Calculations on interstitial Co in rutile SnO2 (space group P42/mnm) with r2SCAN with HSE06 band edges (remark: further charges may be stable) yield a (+2/+3) charge transition level above the VBM of 1.61 eV and a (+2/+3) charge transition level below the CBM of 1.23 eV.

Calculations on the point defect Mg_{In} in indium gallium nitride InGaN2 (space group Pmc21) with DD-RSH-CAM yield a (-1/0) charge transition level above the VBM of 0.05 eV and a (-1/0) charge transition level below the CBM of 1.67 eV.